[LAK on r2SCAN geometries] a-InGaZnO4, In atom (with a share of the trapped electrons; neighbours O at 2.10, 2.21, 2.34 and 2.41 Å; nearest metal In at 2.98 Å; 2.09 Å from the defect) at an O vacancy holding one H (charge -1; as H on metal; the missing O was bonded to 2 Ga and 1 Zn; nearest metals In at 2.0 Å, In at 2.1 Å, In at 2.4 Å, Ga at 2.8 Å and Ga at 3.5 Å) (remark: such values missed their lab check, which had only other elements; a learned potential made the glass; it may ionize in a larger cell; metals trap two of the electrons, and in HSE06 such forms are almost never as stable as charge +1; the sign means little, as η is near 1): C_Q(¹¹⁵In) = 396 MHz, η_Q = 0.98